Computed values

A neutral O monovacancy (v_O) (5-fold site) in V2MnBaK2O8 in P-3m1 (supercell of 28 atoms) was studied in HSE06 (remark: doubtful: the result may have an error that comes from the set-up or the analysis), where its average outward breathing displacement of the defect's nearest neighbours equals 0.258 Å. Within r2SCAN, a neutral Y antisite on the Ca site (Y_Ca) in Ni2YCaAs2 in P6_3/mmc (supercell of 36 atoms) is found to have an average outward breathing displacement of the defect's nearest neighbours of -0.035 Å and a maximum atomic displacement in the host lattice of 0.051 Å. A neutral Cd monovacancy (V_Cd) (site 4 of 6) in HgCd6S6Se in R3m (supercell of 42 atoms) was studied in PBEsol, where its average outward breathing displacement of the defect's nearest neighbours equals -0.103 Å and its maximum atomic displacement in the host lattice equals 0.164 Å. A neutral Ga monovacancy (V_Ga) in GaIn5P5As in P3m1 (supercell of 48 atoms) was studied in r2SCAN, where its average outward breathing displacement of the defect's nearest neighbours equals 0.045 Å and its maximum atomic displacement in the host lattice equals 0.319 Å. A neutral S-on-Pt antisite (next to 3 S and 3 Se) in SnPt3S4Se4 in Cm (36-atom cell) was studied in rVV10, where its average outward breathing displacement of the defect's nearest neighbours equals 0.088 Å and its maximum atomic displacement in the host lattice equals 0.209 Å. Within HSE06, a neutral Cl monovacancy (V_Cl) in KHClI in Pm (supercell of 32 atoms) is found to have an average outward breathing displacement of the defect's nearest neighbours of -0.335 Å and a maximum atomic displacement in the host lattice of 0.615 Å. A neutral Mg monovacancy (V_Mg) (next to 1 As and 3 P) in Mg2CaPAs in P3m1 (supercell of 30 atoms) was studied in r2SCAN, where its average outward breathing displacement of the defect's nearest neighbours equals 0.133 Å and its maximum atomic displacement in the host lattice equals 0.219 Å. Within r2SCAN, a neutral Au monovacancy (V_Au) (next to 3 Ge) in Au5Ba4Ge3 in Cm (supercell of 36 atoms) is found to have an average outward breathing displacement of the defect's nearest neighbours of 0.181 Å and a maximum atomic displacement in the host lattice of 0.204 Å. Within r2SCAN, a neutral In monovacancy (V_In) (site 5 of 5) in In12MgCa3 in P4/mmm (supercell of 32 atoms) is found to have an average outward breathing displacement of the defect's nearest neighbours of -0.083 Å and a maximum atomic displacement in the host lattice of 0.240 Å. Within r2SCAN, a neutral Se antisite on the Ag site (Se_Ag) in V3Ag2S6Se in P31m (supercell of 36 atoms) is found to have an average outward breathing displacement of the defect's nearest neighbours of 0.029 Å and a maximum atomic displacement in the host lattice of 0.326 Å. Within r2SCAN, a neutral Rh monovacancy (V_Rh) (site 2 of 2) in Rh6MnNb in P4/mmm (supercell of 32 atoms) is found to have an average outward breathing displacement of the defect's nearest neighbours of -0.022 Å and a maximum atomic displacement in the host lattice of 0.087 Å. A neutral Sb antisite on the Pd site (Sb_Pd) in Cu4PdSb in F-43m (supercell of 24 atoms) was studied in r2SCAN, where its average outward breathing displacement of the defect's nearest neighbours equals 0.062 Å and its maximum atomic displacement in the host lattice equals 0.211 Å. Within r2SCAN, a neutral Cr monovacancy (V_Cr) (site 1 of 2) in MnCr5Si2 in P-4m2 (supercell of 32 atoms) (remark: doubtful) is found to have an average outward breathing displacement of the defect's nearest neighbours of -0.021 Å and a maximum atomic displacement in the host lattice of 0.142 Å. Within PBEsol, a neutral Al monovacancy (V_Al) (site 4 of 5) in Al5GaInP7 in R3m (supercell of 42 atoms) is found to have an average outward breathing displacement of the defect's nearest neighbours of -0.132 Å and a maximum atomic displacement in the host lattice of 0.141 Å. A neutral Sr monovacancy (V_Sr) in CaSrNI in R3m (supercell of 28 atoms) was studied in r2SCAN, where its average outward breathing displacement of the defect's nearest neighbours equals 0.250 Å and its maximum atomic displacement in the host lattice equals 0.261 Å. A neutral Pt monovacancy (V_Pt) (4-fold site) in AlPt2LaSi in P4/nmm (supercell of 40 atoms) was studied in r2SCAN, where its average outward breathing displacement of the defect's nearest neighbours equals 0.042 Å and its maximum atomic displacement in the host lattice equals 0.071 Å.